Calculated properties

[LDA] ordered PbS0.5Te0.5 (Pmc2_1, orthorhombic), Bi at the Pb position (6-fold site), site fraction 1/16 (remark: doubtful: it includes the strain energy of another functional's geometry): substitution energy = 0.84 eV
[HSE06] M-type LuTaO4 (C2/c), Al substituting for Ta, 1 in 4 (remark: doubtful: it includes the strain energy of another functional's geometry): substitution energy = 5.65 eV